Q: What does r2SCAN give for Gd2BiO2 (space group I4/mmm) (face: (0 0 1), rich: Bi)?
A: The surface energy of the most stable (001) termination in the Bi-rich limit is 0.69 J/m² and the work function Φ of the lowest-energy (001) surface termination at the Bi-rich limit is 4.73 eV.